Computed values

| Compound | System | Theory | Remark | Result |
|---|---|---|---|---|
| amorphous SiO<sub>2</sub> structure of typical density obtained via bond-switching moves | one CH4 molecule | rev-vdW-DF2 on r2SCAN+rVV10 geometries | not checked against measurements; the glass is a bond-switching model | permeation energy barrier ΔE<sub>perm</sub> (top of the easiest pathway through the glass, with the free gas as zero), median value for 5 cells 1.44 eV; energy barrier for diffusion along the easiest path through the glass (highest point minus lowest-energy site, median of 5 supercells) 1.67 eV |
| non-crystalline Zr<sub>2</sub>Al<sub>2</sub>O<sub>7</sub> | one He atom, bottleneck of one cell, ring = 2 Al + 2 Zr + 4 O, d(bottleneck center–nearest atom) = 1.61 Å in the unperturbed host, guest–host d<sub>min</sub> = 2.04 Å for He···O | PBE0-D3(BJ) on r2SCAN+rVV10 geometries | not checked against measurements; a learned potential made the glass; bonds of the glass change | bottleneck energy of the easiest permeation path through the glass, relative to the permeant in vacuum 2.03 eV; activation energy for diffusion, from the most stable site to the top of the easiest path through the glass 1.93 eV |
| BPSG (Si<sub>28</sub>B<sub>6</sub>P<sub>4</sub>O<sub>75</sub> model, Si:B:P = 14:3:2) | one NH3 molecule | r2SCAN+rVV10 | not checked against measurements; the glass is a bond-switching model; in some cells a lower path may be missing, or the barrier is only a lower bound for its path | permeation energy barrier ΔE<sub>perm</sub> (top of the easiest pathway through the glass, with the free gas as zero), median value for 5 cells 0.36 eV; permeation barrier height ΔE‡ + ΔZPE (highest point of the easiest path through the glass minus the free gas, median of 5 cells) 0.47 eV |
| amorphous H<sub>12</sub>Si<sub>108</sub> (a-Si:H, 10 at.% H) | one CO molecule, at the diffusion bottleneck of one model cell, within a ring of 16 silicon atoms, centred 1.37 Å from the nearest atom of the undistorted glass, with a closest contact of 1.89 Å between C and H | rev-vdW-DF2 on r2SCAN+rVV10 geometries | not checked against measurements; a learned potential made the glass; for the intact gas, which may also react with the glass | bottleneck energy of the easiest permeation path through the glass, relative to the permeant in vacuum 1.45 eV; activation energy for diffusion, from the most stable site to the top of the easiest path through the glass 1.39 eV |
| F-doped silicon oxide (SiOF) with 7 at.% F (amorphous Si<sub>36</sub>F<sub>8</sub>O<sub>68</sub> model) | one Ar atom, at one supercell's bottleneck, ringed by 11 Si and 11 O atoms and centred 2.1 Å from the nearest atom of the empty host, with a closest Ar–O contact of 2.78 Å | PBE0-D3(BJ) on r2SCAN+rVV10 geometries | not checked against measurements; the glass is a bond-switching model | bottleneck energy of the easiest permeation path through the glass, relative to the permeant in vacuum 0.76 eV; activation energy for diffusion, from the most stable site to the top of the easiest path through the glass 0.97 eV |
| non-crystalline Si<sub>4</sub>O<sub>5</sub>N<sub>2</sub> | one triplet O2 molecule, bottleneck of one simulation box, ring composition Si6N1O5, nearest atom of the unperturbed glass 2.01 Å from the center, minimum guest–host separation r(O···O) = 2.48 Å | r2SCAN on r2SCAN+rVV10 geometries | not checked against measurements; a learned potential made the glass; the search can miss sites where the gas takes an electron or reacts | bottleneck energy of the easiest permeation path through the glass, relative to the permeant in vacuum 1.50 eV; activation energy for diffusion, from the most stable site to the top of the easiest path through the glass 1.58 eV |
| hydrogenated amorphous carbon (a-C:H) with 36% H (modelled as C96H54) | one N2 molecule, at one cell's bottleneck, in a ring of 21 C atoms, centred 1.34 Å from the nearest atom of the undisturbed glass, closest contact N to H 2.03 Å | r2SCAN+rVV10 | not checked against measurements; the glass is a bond-switching model; for the intact gas, which may also react with the glass | bottleneck energy of the easiest permeation path through the glass, relative to the permeant in vacuum 1.38 eV; activation energy for diffusion, from the most stable site to the top of the easiest path through the glass 1.73 eV; ZPE correction to the permeation barrier 0.05 eV |
| hydrogenated amorphous silicon carbide (SiC:H) with 42% H (modelled as Si40C44H60) | one He atom, at one cell's bottleneck, in a ring of 12 Si and 12 C atoms, centred 1.6 Å from the nearest atom of the undisturbed glass, closest contact He to H 1.82 Å | r2SCAN+rVV10 | not checked against measurements; the glass is a bond-switching model | bottleneck energy of the easiest permeation path through the glass, relative to the permeant in vacuum 0.63 eV; activation energy for diffusion, from the most stable site to the top of the easiest path through the glass 0.60 eV; ZPE correction to the permeation barrier 0.06 eV |